Simulation summary

Task: estimate the LDA result for AlInPAs [Pm, No. 6] (remark: doubtful: it includes the strain energy of another functional's geometry).
Answer: mixing enthalpy with respect to Pmn21 In₂PAs and Pmn21 Al₂PAs 11.01 meV/atom